Within PBE0-D3(BJ) on r2SCAN+rVV10 geometries, the reaction Si-CH3 + CH3OH → Si-OCH3 + CH4 of one molecule with one Si-CH3 bond in hydrogenated amorphous silicon carbonitride (SiCN:H) with 39% H (modelled as Si36N22C28H54) (at one 1.87 Å bond picked as typical, with the attacked Si bonded to 1 N and 3 C, and the leaving C to 3 H and 1 Si at angles of 111°, 111° and 112° to the bond) (remark: the glass is a bond-switching model) is found to have a calculated Eg(Γ) before the molecule arrives of 5.39 eV, a calculated Eg (supercell, Γ, pre-reaction complex) of 5.38 eV, a calculated band gap Eg at Γ for the transition structure of 5.39 eV and a calculated supercell band gap at Γ in the product state of 5.40 eV.